Calculated properties

| crystal | space group | case | measured | functional | remark | E_f [eV/atom] |
|---|---|---|---|---|---|---|
| Pt3Al4 | C2/m | - | - | AM05 | doubtful: it includes the strain energy of another functional's geometry | -0.85 |
| B2NAs | Imm2 | - | - | rVV10 | - | 0.34 |
| ordered Hf0.75Ti0.25N | Cmmm | - | - | DFT (PBEsol) | - | -1.87 |
| Ta3CrO8 | Immm | - | - | DFT (PBE) | - | -2.55 |
| Zn3P2O8 | C2/c | - | Zn3P2O8 (phase not stated): formation enthalpy = -2892 kJ/mol (298 K) | vdW-DF2 | doubtful: it includes the strain energy of another functional's geometry | -1.96 |
| L12 NiAu3 | - | - | - | DFT (PBEsol) | - | 0.07 |
| Mn5FeSn2 | Amm2 | - | - | DFT (LDA) | doubtful: it includes the strain energy of another functional's geometry | 0.51 |
| MoReS2Se2 | P3m1 | - | - | DFT (LDA) | doubtful: it includes the strain energy of another functional's geometry | -0.59 |
| Ba2HgB2O6 | R-3m | - | - | DFT (PBEsol) | - | -2.32 |
| ordered AlSe0.5S0.5 | P-6m2 | - | - | DFT (LDA) | doubtful: it includes the strain energy of another functional's geometry | -0.85 |
| IrIn6Si2O8 | Fm-3m | - | - | SevenNet-0 (machine-learned potential) | - | -1.62 |
| TiVGeSi3 | C2 | - | - | SevenNet-l3i5 (machine-learned potential) | - | -0.47 |
| GaAlPSb | R3m | - | - | DFT (PBE) | - | -0.28 |
| orthorhombic BaTiO3 | - | - | BaTiO3 (P4mm): formation enthalpy = -1659.8 kJ/mol (298 K) | RPBE | - | -2.94 |
| CoNi2Al2 | Imm2 | - | - | DFT (r2SCAN) | doubtful: it includes the strain energy of another functional's geometry | -0.20 |
| SnCSi | Cm | - | - | DFT (LDA) | - | 0.56 |
| YAl3O6 | C2/m | - | - | DFT (PBE) | - | -3.07 |
| ordered ZnS0.5Se0.5 | P3m1 | ordered P3m1 structure with 38% unlike-atom pairs | - | DFT (PBE) | doubtful: it includes the strain energy of another functional's geometry | -0.74 |
| AgCu2Al3 | P4/mmm | - | - | DFT (PBE) | doubtful: it includes the strain energy of another functional's geometry | -0.09 |
| ordered Ta0.5Nb0.5Sb | Cm | - | - | PET-OMAD-S (machine-learned potential) | - | -0.13 |
| TiSiO4 | F-43m | - | - | BLYP | - | -2.99 |
| NiAg3In8 | C2 | - | - | PET-OMat-S (machine-learned potential) | - | -0.03 |
| ordered Pd2Ge0.75Si0.25 | P-6m2 | - | - | WC | doubtful: it includes the strain energy of another functional's geometry | -0.45 |
| Zr2Ru5FeB2 | P4/mbm | - | - | DFT (PBE) | - | -0.51 |